Calculated properties

In experiments on Sb2Se3 (Pnma), the electron affinity is 4.15 eV. With r²SCAN+D4, we obtain for a 2D sheet of antimony(III) selenide (Sb₂Se₃) (Pnma) (1L nanosheet) a conduction band minimum below the vacuum level of 4.3 eV. Calculations on a 2D sheet of H2 O6 P2 Zr1 (P3̄m1) (1L nanosheet) with PBE+D3(BJ) yield a conduction band minimum below the vacuum level of 2.2 eV. With PBE+D3, we obtain for a 2D sheet of Hg1 Se2 Sn1 (Cm) (N = 2 layers) a conduction band minimum below the vacuum level of 4.5 eV. Calculations on a sheet of Ge2AsP with PBEsol yield a conduction band minimum below the vacuum level of 4.0 eV. With PBE, we obtain for the (100) Mg2 O3 Zn1 surface (C2/m) (thickness t = 12.8 Å) a conduction band minimum below the vacuum level of 2.7 eV. Calculations on a 2D sheet of platinum disulphide (PtS₂) (P3̄m1) (N = 3 layers) with HSE03 yield a conduction band minimum below the vacuum level of 4.8 eV. With HSE06@PBE, we obtain for the (112̄0) Hg1 Mg1 S3 Zn1 surface (P3m1) (thickness t = 4.0 Å) a conduction band minimum below the vacuum level of 3.2 eV. With LDA, we obtain for a 2D sheet of boric oxide (B₂O₃) (R3̄c) (1L nanosheet) a conduction band minimum below the vacuum level of 2.2 eV.